Calculations on Br5 In1 Pb2 (P2₁/c) with r2SCAN+rVV10 yield a mean electron mass of 0.72 electron masses.